We ran DFT (PBEsol) on a neutral vacancy on the Mg sublattice in rhombohedral MgSiO<sub>3</sub> (No. 155) (40-atom host supercell) and found that its net spin magnetisation per cell is 2 μ_B and its maximum site-projected spin moment is 0.304 μ_B.
When CdHgSeTe (P3m1) is calculated with DFT (PBE) (remark: doubtful), the elastic modulus C<sub>44</sub> is 10.84 GPa, the Poisson's ratio (Voigt–Reuss–Hill average) is 0.356, the v<sub>L</sub> (polycrystal) is 2.899 km/s, the aggregate shear-wave velocity V<sub>S</sub> is 1.370 km/s and the Debye temperature Θ<sub>D</sub> from the average sound velocity is 142.7 K.
When the (001) surface plane of eta-AuSn<sub>4</sub> (No. 68) (6.5 Å thick layer) is calculated with optB88-vdW, the surface energy is 0.5 J/m2.
We ran DFT (PBEsol) on the (11-20) surface plane of rhombohedral NiCoO<sub>2</sub> (No. 166) (8.3 Å thick layer) and found that its electronic density of states near the Fermi level (within about 0.2 eV) is 0.725 states/eV per atom.
We ran r2SCAN meta-GGA on a sheet of ScBiSb2Te6 (remark: doubtful) and found that its electron affinity (EA) is 4.5 eV.
When monoclinic Cr3Se4 (C2/m) is calculated with DFT (PBE), the shortest interatomic distance d<sub>min</sub> is 2.504 Å.
When a N substitutional on O (site 4 of 6) in rhombohedral Mg<sub>3</sub>GaAlO<sub>6</sub> (No. 160) (1 of 24 replaced) is calculated with HSE06 hybrid DFT (remark: doubtful), the theoretical largest gap near E<sub>F</sub> is 2.737 eV.
We ran DFT (PBEsol) on a neutral Cs interstitial in Cs2PbO3 (Cmcm) (36-atom cell) and found that its theoretical largest gap near E<sub>F</sub> is 1.573 eV and its theoretical E<sub>LUMO</sub> − E<sub>HOMO</sub> is 0.000 eV.
We ran LDA (VWN) on the (10-10) surface plane of hexagonal ZrN (No. 194) (10.9 Å thick layer) (remark: doubtful: it includes the strain energy of another functional's geometry) and found that its surface energy is 2.6 J/m2.
When P substituting for Se in Li3LaCSe (Cm) (1 in 4) is calculated with HSE06 hybrid DFT (remark: doubtful), the net spin magnetisation per cell is 0.252 μ_B and the maximum site-projected spin moment is 0.079 μ_B.
We ran DFT (PBEsol) on the (111) surface plane of cubic RhAl<sub>3</sub> (No. 221) (17.7 Å thick layer) and found that its surface energy is 0.8 J/m2.
When cubic ordered PbTe<sub>0.25</sub>Se<sub>0.75</sub> (No. 221) is calculated with DFT (PBE), the crystal density is 7.867 g/cm³, the mean NN distance is 3.158 Å, the cell parameter a is 6.315 Å, the average nearest-neighbor distance around Te (CN = 6) is 3.158 Å and the average nearest-neighbor distance around Se (CN = 6) is 3.158 Å.